First-principles data

r²SCAN+rVV10 predicts that a freestanding (111)-oriented HfO2 thin film 4 cation layers thick, cut from the ferroelectric orthorhombic Pca2_1 phase (P along c, 1 F⁻ adsorbed on the P+ surface and 1 F substituting for O on the P− surface per 45 Å²) (remark: not checked against measurements) has a ratio of mid-film to bulk polar displacement along the bulk polar direction of 101 %, a magnitude of the in-plane relative cation–anion displacement in the middle of the slab of 0.225 angstrom and a polar displacement of cations relative to anions at the film center, toward the positive surface of 0.184 angstrom. r²SCAN+rVV10 gives a freestanding (010)-oriented ZrO2 thin film 6 cation layers thick, cut from the ferroelectric orthorhombic Pca2_1 phase (polar c axis, 1 NH substituting for O per face in a 27 Å² surface cell) (remark: not checked against measurements) a ratio of mid-film to bulk polar displacement along the bulk polar direction of 90 %, a magnitude of the in-plane relative cation–anion displacement in the middle of the slab of 0.267 angstrom and a magnitude of the out-of-plane cation off-centering relative to the anions at the slab center of 0.000 angstrom. r²SCAN+rVV10 gives a freestanding (100)-oriented Hf0.5Zr0.5O2 thin film 5 cation layers thick, cut from the ferroelectric orthorhombic Pca2_1 phase (polar c axis, layer-by-layer Hf/Zr ordering, no adsorbates) (remark: not checked against measurements) a ratio of mid-film to bulk polar displacement along the bulk polar direction of 74 %, a magnitude of the in-plane relative cation–anion displacement in the middle of the slab of 0.214 angstrom and a polar displacement of cations relative to anions at the film center, toward the positive surface of 0.006 angstrom. r²SCAN+rVV10 gives a free-standing wurtzite (P6_3mc) GaN(10-10) slab with 6 cation layers (in-plane lattice constants optimized, areas taken before relaxation, unpassivated) (remark: not checked against measurements) a ratio of mid-film to bulk polar displacement along the bulk polar direction of 101 %, a magnitude of the in-plane relative cation–anion displacement in the middle of the slab of 0.645 angstrom and a magnitude of the out-of-plane cation off-centering relative to the anions at the slab center of 0.000 angstrom.